{"compound": "K2BaGeO4", "space_group": "I-4", "method": "DFT (PBEsol)", "lattice constant a [Å]": 5.887, "unit cell dimension c [Å]": 9.208, "ρ_calc [g/cm3]": 3.665, "avg. NN distance r_NN [Å]": 2.103, "smallest first-neighbour distance of germanium [Å]": 1.782, "longest Ge–X distance (X = first-shell neighbor) [Å]": 1.782}
{"compound": "monoclinic ordered AlP0.25As0.5Sb0.25", "space_group": "Pm, monoclinic", "system": "-0.75% (010) biaxial strain", "method": "DFT (PBEsol)", "lattice constant a [Å]": 6.606, "lattice parameter b [Å]": 4.074, "unit cell dimension c [Å]": 6.976, "ρ_calc [g/cm3]": 3.631, "avg. NN distance r_NN [Å]": 2.434, "smallest first-neighbour distance of phosphorus [Å]": 2.350}
{"compound": "BaSr2Sn3O9", "space_group": "P4/mmm", "system": "+0.8% uniaxial strain along [110]", "method": "r2SCAN meta-GGA", "lattice constant a [Å]": 4.102, "unit cell dimension c [Å]": 12.25, "ρ_calc [g/cm3]": 6.550, "avg. NN distance r_NN [Å]": 2.208, "smallest first-neighbour distance of strontium [Å]": 2.867, "longest Sr–X distance (X = first-shell neighbor) [Å]": 2.915}
{"compound": "monoclinic Zr4Nb2CN5", "space_group": "Pm, monoclinic", "system": "+1% (100) biaxial strain", "method": "DFT (PBEsol)", "lattice constant a [Å]": 5.493, "lattice parameter b [Å]": 3.222, "unit cell dimension c [Å]": 7.868, "ρ_calc [g/cm3]": 7.545, "avg. NN distance r_NN [Å]": 2.235, "smallest first-neighbour distance of niobium [Å]": 2.211}
{"compound": "monoclinic titanium orthosilicate (TiSiO4)", "space_group": "C2, monoclinic", "method": "DFT (PBE)", "lattice constant a [Å]": 5.644, "lattice parameter b [Å]": 9.775, "unit cell dimension c [Å]": 9.165, "ρ_calc [g/cm3]": 1.839, "avg. NN distance r_NN [Å]": 1.680, "lattice angle β of the conventional cell [deg]": 90.01}
{"compound": "trigonal Ti3Ta3Al2C4", "space_group": "P-3m1, trigonal", "system": "+1.2% (0001) biaxial strain", "method": "DFT (PBE)", "lattice constant a [Å]": 3.134, "unit cell dimension c [Å]": 18.80, "ρ_calc [g/cm3]": 8.190, "avg. NN distance r_NN [Å]": 2.280, "smallest first-neighbour distance of tantalum [Å]": 2.186, "longest Ta–X distance (X = first-shell neighbor) [Å]": 2.239}
{"compound": "orthorhombic NiAg2Al5", "space_group": "Pmm2, orthorhombic", "system": "+1.2% (001) biaxial strain", "method": "DFT (PBEsol)", "lattice constant a [Å]": 3.024, "lattice parameter b [Å]": 3.834, "unit cell dimension c [Å]": 10.63, "ρ_calc [g/cm3]": 5.515, "avg. NN distance r_NN [Å]": 2.565, "smallest first-neighbour distance of silver [Å]": 2.479}
{"compound": "Ge3Si3N8", "space_group": "Pm", "system": "-3% uniaxial strain along [001]", "method": "DFT (PBEsol)", "lattice constant a [Å]": 7.836, "lattice parameter b [Å]": 3.007, "unit cell dimension c [Å]": 7.612, "ρ_calc [g/cm3]": 4.370, "avg. NN distance r_NN [Å]": 1.763, "smallest first-neighbour distance of nitrogen [Å]": 1.725}